WC run on Ag4AlGa3O8 (space group No. 166) finished: volume = 11.9 Å³/atom
DFT-PBEsol run on ordered Sc0.5Al0.5N (space group No. 123), neutral nitrogen self-interstitial (N_i), 32-atom cell (remark: doubtful: the moment doesn't fit the electron count, so bands are partly filled on this k-mesh) finished: theoretical widest gap near the Fermi level = 0.296 eV, theoretical gap between filled and empty levels = 0.000 eV
GFN1-xTB (tight binding) run on ordered Ge0.25Si0.75 (space group No. 63), neutral antisite silicon on the germanium sublattice (Si_Ge), 32-atom cell finished: theoretical widest gap near the Fermi level = 0.280 eV, theoretical gap between filled and empty levels = 0.280 eV
DFT-HSE06 run on O1-NiO2 (space group P-3m1), sheet, 1 layer finished: theoretical band gap = 2.99 eV